Simulation summary

We ran r2SCAN + transition-state theory with a kT/h prefactor on a vacant N site near the interface of SiO₂ on both polar faces of GaN (0.7 Å into the GaN from interface 2, the N face, (000-1), of GaN against SiO2, total charge +1, reaction: among the atoms of the N vacancy + H2, a step that breaks Ga-H and Si-H and forms Ga-H and Si-H) (remark: one path at one site in one model; a more direct path may be much lower; not checked against measurements) and found that its log10 of the zero-point-energy-corrected forward reaction frequency in Hz (s⁻¹) at 125 °C is 1.8 and its log10 of the zero-point-energy-corrected forward reaction frequency in Hz (s⁻¹) at 400 °C is 6.6.